Computed values

Task: estimate the detailed balance with unit sticking on rev-vdW-DF2 result for CH3CH2OH on the (111) surface of nickel (remark: this method missed its lab check on binding energies).
Answer: log10(k_des/s⁻¹) at 200 °C 9.9, log10(k_des/s⁻¹) at 300 °C 10.9 and log10(k_des/s⁻¹) at 400 °C 11.6

Task: estimate the detailed balance with unit sticking on r2SCAN+rVV10//rev-vdW-DF2 result for SiH2F2 adsorbed on the Si-terminated (10-11) surface of hexagonal MoSi2 (remark: the same calculation in rev-vdW-DF2 missed its lab check on binding energies).
Answer: log10(k_des/s⁻¹) at 200 °C 12.7, log10(k_des/s⁻¹) at 300 °C 13.0 and log10(k_des/s⁻¹) at 400 °C 13.2

Q: What does detailed balance with unit sticking on r2SCAN+rVV10//rev-vdW-DF2 give for SiH3I on the Si-terminated IrSi(011) surface (axes b < a < c) (remark: the same calculation in rev-vdW-DF2 missed its lab check on binding energies; some starts fell apart, so it may be short-lived)?
A: The log10(k_des/s⁻¹) at 200 °C is 9.0, the log10(k_des/s⁻¹) at 300 °C is 10.1 and the log10(k_des/s⁻¹) at 400 °C is 10.9.

Task: estimate the detailed balance with unit sticking on r2SCAN+rVV10//rev-vdW-DF2 result for RuCl2(CO)3 adsorbed on Ru(0001) (remark: the same calculation in rev-vdW-DF2 missed its lab check on binding energies; some starts fell apart, so it may be short-lived).
Answer: log10(k_des/s⁻¹) at 200 °C -39.2, log10(k_des/s⁻¹) at 300 °C -29.3 and log10(k_des/s⁻¹) at 400 °C -22.4

Task: estimate the detailed balance with unit sticking on optB88-vdW//rev-vdW-DF2 result for NiCp2 adsorbed on Ni/Si-terminated NiSi(111) (remark: the same calculation in rev-vdW-DF2 missed its lab check on binding energies).
Answer: log10(k_des/s⁻¹) at 200 °C -0.8, log10(k_des/s⁻¹) at 300 °C 2.6 and log10(k_des/s⁻¹) at 400 °C 5.0

Task: estimate the detailed balance with unit sticking on r2SCAN+rVV10//rev-vdW-DF2 result for SiBr3Cl on Si-terminated Mo3Si(110) (remark: the same calculation in rev-vdW-DF2 missed its lab check on binding energies).
Answer: log10(k_des/s⁻¹) at 200 °C 10.6, log10(k_des/s⁻¹) at 300 °C 11.6 and log10(k_des/s⁻¹) at 400 °C 12.3

Task: estimate the detailed balance with unit sticking on r2SCAN+rVV10//rev-vdW-DF2 result for MoOI on the (110) surface of molybdenum (remark: the same calculation in rev-vdW-DF2 missed its lab check on binding energies).
Answer: log10(k_des/s⁻¹) at 200 °C -50.8, log10(k_des/s⁻¹) at 300 °C -38.7 and log10(k_des/s⁻¹) at 400 °C -30.2

Q: What does detailed balance with unit sticking on rev-vdW-DF2 give for SiH4 adsorbed on Si-terminated C49-TiSi2(021) (axes a < c < b) (remark: this method missed its lab check on binding energies)?
A: The log10(k_des/s⁻¹) at 200 °C is 13.2, the log10(k_des/s⁻¹) at 300 °C is 13.4 and the log10(k_des/s⁻¹) at 400 °C is 13.5.